DFT results

formula  space group  system  theory  remark  highest Γ-point phonon frequency [cm⁻¹]
TaPtCuAl  F-43m  -  DFT-PBEsol  without LO-TO splitting  257
Cd4SeTe3  P3m1  -  DFT (r2SCAN)  without LO-TO splitting  182
Al5As2Sb3  R-3m  -  MACE-MPA-0 (machine-learned potential)  without LO-TO splitting  240
CsZnSbCl6  P312  -  DFT (r2SCAN)  without LO-TO splitting  258
HfTiSi  P4/nmm  uniaxial strain ε = +2.4% along [110]  hybrid DFT (HSE06)  without LO-TO splitting  362
Ba2MgCd3Ge4  C222  (001) biaxial strain, ε = -1%  DFT (r2SCAN)  without LO-TO splitting  246
ScAlN2  Pmm2  -  DFT (r2SCAN)  without LO-TO splitting  783
PdCu  P4/mmm  lattice parameters set to AuCu values  HISS+SOC  without LO-TO splitting  180